DFT results

Within PET-OMat-S (machine-learned potential), MgBeSe2 [#122] is found to have a Voigt–Reuss–Hill shear modulus of 28.11 GPa, a Young's modulus E in the Hill approximation of 72.43 GPa, an elastic tensor component C11 of 89.15 GPa, an elastic tensor component C12 of 43.65 GPa, an elastic tensor component C13 of 44.49 GPa and an elastic tensor component C33 of 71.80 GPa.

CaSiSe3 [Pm-3m] was studied in WC, where its compression modulus equals 62 GPa.

Within vdW-DF2, Cs2TlBr3 [Immm] is found to have a Debye temperature Θ_D from the average sound velocity of 115.2 K.

Cs2SiS3 [#12] (+3% uniaxial strain along [100], other dimensions held) was studied in HSE06, where its computed lowest direct bandgap equals 4.079 eV, its strain energy equals 2.134 meV atom⁻¹ and its uniaxial stress σ (positive in tension) equals 0.676 GPa.

Nb3Cr3C2N4 [#156] was studied in WC, where its magnetic moment equals 0.51 μ_B/atom.

Within r2SCAN, LaY3Hf4O14 [#166] (-1% biaxial strain in the (0001) plane) is found to have a computed lowest direct bandgap of 4.183 eV.

Within PBEsol, Sb2TeO6 [#64] is found to have a hole eff. mass (directional harmonic avg.) of 1.509 mₑ and a median of the optical transition energies of 5.975 eV.

Cr4BC [I422] (-0.8% biaxial strain in the (001) plane) was studied in PBEsol, where its average volume per atom equals 8.8 Å³ per atom.